Simulation summary

Task: estimate the r2SCAN+rVV10 result for LiCaMgInTe4 (space group I-4).
Answer: formation energy per atom -1.01 eV atom⁻¹

Q: What does HSE06 give for SrLa2Sc2Al2SiO12 (space group I41/acd)?
A: The formation energy per atom is -3.42 eV atom⁻¹.

Task: estimate the HSE06 result for monoclinic KAgZnSiO4 (space group Pc).
Answer: volume per atom 13.8 Å³ per atom

Q: What does r2SCAN+U give for tetragonal Al2WO6 (space group P42/mnm)?
A: The total magnetic moment per atom is 0.00 μ_B/atom.

Q: What does r2SCAN give for a tetragonal GdMgSn(114) slab (space group I4/mmm)?
A: The work function is 3.73 eV.

Task: estimate the HSE06 result for monoclinic MgCdAlSi2N5 (space group P21).
Answer: calculated lowest direct bandgap 4.28 eV, calculated band-gap energy (incl. SOC) 3.86 eV, ρ 4.36 g/cc and decomposition energy (negative if stable) 62 meV/atom

Task: estimate the r2SCAN result for a monoclinic Sc5Rh2(100) slab (space group C2/c).
Answer: work function 2.82 eV

Task: estimate the r2SCAN result for the (311) surface of rock-salt PbSe (space group Fm-3m).
Answer: surface energy γ 0.33 J m⁻²

Task: estimate the r2SCAN result for the (10-10) surface of NaSc2S3 (space group P63/mmc).
Answer: work function 2.80 eV

Task: estimate the r2SCAN result for hexagonal KThPt4 (space group P6/mmm).
Answer: ρ 11.87 g/cc, decomposition energy (negative if stable) 133 meV/atom, cohesive energy per atom 5.64 eV atom⁻¹ and DOS at E_F 0.92 per eV per atom

Q: What does r2SCAN+rVV10 give for an orthorhombic OsInGa2(210) slab (space group Pmn21)?
A: The surface energy γ is 1.75 J m⁻².

Q: What does r2SCAN give for ZrPdAu (space group Pnma)?
A: The ρ is 12.18 g/cc, the decomposition energy (negative if stable) is 10 meV/atom, the cohesive energy per atom is 5.19 eV atom⁻¹ and the DOS at E_F is 0.37 per eV per atom.

Q: What does r2SCAN give for a trigonal Ge3Si3AsN7(10-10) slab (space group P31c)?
A: The ionization energy (IE) calculated with a semilocal XC functional is 5.75 eV and the CBM depth below vacuum (semi-local functional) is 2.51 eV.

Q: What does PBEsol (on a learned potential's structures, which DFT didn't relax again where its forces were small, with any size correction from that potential's own relaxations) give for cubic Sm2O3 (space group Ia-3) (ion: H, by: interstitial, directions: 3)?
A: The 3D migration barrier of interstitial H is 0.94 eV.

Task: estimate the r2SCAN result for tetragonal Cu3PS4 (space group I-42m).
Answer: formation energy per atom -0.36 eV atom⁻¹

Q: What does HSE06 give for monoclinic NiCu11Ge4 (space group P21/m)?
A: The total magnetic moment per atom is 0.00 μ_B/atom.